Computed values

DFT-r2SCAN predicts that the (101) surface of PuRuB2 (Pnma) (ending in Ru over 2 Pu) has a surface energy γ of 1.88 J m⁻².
DFT-r2SCAN predicts that the (110) surface of Sr3W2O9 (C2/c) (ending in half a plane of O over O, W, SrO, half a plane of O and SrO) has a surface energy γ of 0.88 J m⁻².
DFT-r2SCAN gives a (110)-oriented surface of chalcopyrite-type ZnGeP<sub>2</sub> (ZnGeP<sub>2</sub>-terminated, with ZnGeP<sub>2</sub> beneath) a surface energy γ of 0.89 J m⁻².
DFT-r2SCAN gives a (21-30)-oriented surface of Ni2In-type Cu<sub>2</sub>In (terminated by a half layer of Cu, with CuIn beneath) a surface energy γ of 0.89 J m⁻².